Calculated properties

- FeHfF6 in Immm: a test of r2SCAN+U's magnetic order (no splitting calculated) mean altermagnetic splitting in HSE06 0.000 eV
- Cr2SiO5 in C2/c: a study of an altermagnet's splitting in HSE06 (with r2SCAN+U's k-mesh correction) mean altermagnetic splitting in HSE06 0.072 eV